| formula | symmetry | theory | lowest optical phonon at the zone centre (negative if imaginary) [cm⁻¹] | mean lattice thermal conductivity at 300 K [W/(m K)] | lattice thermal conductivity across the c axis at 300 K [W/(m K)] | mean lattice thermal conductivity at 300 K with a single isotope of each element [W/(m K)] |
|---|---|---|---|---|---|---|
| Sc2InAl3N6 | P3m1 | r²SCAN | 95.89 | 9.482 | 10.84 | 9.488 |